Simulation summary

formula & method & remark & hopping diffusion barrier in the easiest direction [eV] \\
\hline
single Ru adatom on Pd_1ML/Ru(0001) (pseudomorphic) & PBEsol & not checked against measurements; the added element's arrangement is assumed & 0.143 \\